Calculated properties

formula & space group & case & functional & remark & result \\
\hline
ZnCdSSe & Pmm2 & - & DFT (PBE) & - & hole effective mass (harmonic mean over directions) 0.258 m_e \\
La2NiO4 & Fmmm & +2.4% biaxial strain in the (110) plane, other dimensions held & DFT (PBEsol) & doubtful: the gap is so narrow that the bands may be inverted & hole effective mass (harmonic mean over directions) 0.443 m_e \\
Mo₂W₂S₃Se₅ & P3m1 & +0.75% isotropic strain within the (0001) plane & PBE+D3(BJ) & - & hole effective mass (harmonic mean over directions) 0.962 m_e; E_strain 1.538 meV/atom; average in-plane stress (tensile positive) 1.877 GPa \\
ordered Sn₀.₇₅Ge₀.₂₅O & C2/m & P = 6 GPa & rev-vdW-DF2 & doubtful & hole effective mass (harmonic mean over directions) 1.459 m_e \\
Zr₂HfS₆ & P3̄m1 & - & r2SCAN meta-GGA & - & hole effective mass (harmonic mean over directions) 0.788 m_e \\
Ta₂ScYO₈ & P2 & +0.8% isotropic strain within the (001) plane & AM05 & - & hole effective mass (harmonic mean over directions) 2.371 m_e; E_strain 1.154 meV/atom; average in-plane stress (tensile positive) 1.916 GPa \\
ordered In₀.₅Ga₀.₅N & Cm & - & DFT-LDA & - & hole effective mass (harmonic mean over directions) 0.234 m_e \\
CaSe & Fm-3m & on the lattice of PbSe & rev-vdW-DF2 & - & hole effective mass (harmonic mean over directions) 0.416 m_e \\
Zn₃Cd₄MgO₈ & Pm & +2.4% [001] uniaxial strain, lateral dimensions fixed & DFT-LDA & - & hole effective mass (harmonic mean over directions) 0.241 m_e; E_strain 4.337 meV/atom; longitudinal stress in uniaxial tension (+) or compression (−) 4.329 GPa \\
Ga2AlN3 & P3m1 & +1.5% uniaxial strain along [11-20] & r2SCAN+D3(BJ) & - & hole effective mass (harmonic mean over directions) 0.503 m_e; E_strain 2.223 meV/atom; longitudinal stress in uniaxial tension (+) or compression (−) 4.413 GPa \\
GaAlIn₂O₆ & Cm & +1.5% isotropic strain within the (001) plane & DFT (PBE) & doubtful & hole effective mass (harmonic mean over directions) 4.965 m_e \\
ZrHfGe₂O₈ & I4̄ & - & DFT (PBE) & doubtful & hole effective mass (harmonic mean over directions) 1.416 m_e \\
Ca₂H₃PO₆ & P6̄2m & +3.6% uniaxial deformation along [0001] & DFT-LDA & doubtful & hole effective mass (harmonic mean over directions) 3.955 m_e \\
TiZrBa₂O₆ & Amm2 & -1% uniaxial deformation along [100] & DFT (PBE) & - & hole effective mass (harmonic mean over directions) 1.361 m_e; E_strain 1.014 meV/atom; longitudinal stress in uniaxial tension (+) or compression (−) -2.131 GPa \\
ordered ZnS₀.₅Se₀.₅ & R3m & - & DFT-LDA & - & hole effective mass (harmonic mean over directions) 0.291 m_e \\
Ba2ZrSnO6 & Fm-3m & - & r2SCAN+SOC & doubtful & hole effective mass (harmonic mean over directions) 1.232 m_e \\
AuAgK₄SbAs & Cm & - & DFT (PBE) & - & hole effective mass (harmonic mean over directions) 1.441 m_e \\
GaS & R-3m & +2.4% biaxial strain in the (0001) plane, other dimensions held & DFT-LDA & - & hole effective mass (harmonic mean over directions) 0.330 m_e; E_strain 10.57 meV/atom; average in-plane stress (tensile positive) 3.240 GPa \\
AlInO₃ & R3c & +3% isotropic strain within the (0001) plane & DFT (PBE) & doubtful & hole effective mass (harmonic mean over directions) 2.148 m_e \\
laffittite (HgAgAsS₃) & - & - & r2SCAN+D3(BJ) & - & hole effective mass (harmonic mean over directions) 0.902 m_e \\
Ga₂AlPAs₂ & Imm2 & - & r2SCAN meta-GGA & - & hole effective mass (harmonic mean over directions) 0.207 m_e; arithmetic mean of the Voigt and Reuss shear moduli 49.44 GPa; VRH-averaged elastic modulus E 122.8 GPa; ν (Hill average) 0.241; empirically predicted hardness HV 7.465 GPa \\
Al₂Ga₂AsSb₃ & R3m & - & mBJ & - & hole effective mass (harmonic mean over directions) 0.173 m_e \\
MoWCa₂O₈ & C2 & -1.2% uniaxial deformation along [010] & optB88-vdW & doubtful & hole effective mass (harmonic mean over directions) 3.464 m_e \\
SnCd₂SiN₄ & Pc & +3% shear deformation between [010] and [001] & r2SCAN+rVV10 & - & hole effective mass (harmonic mean over directions) 0.507 m_e \\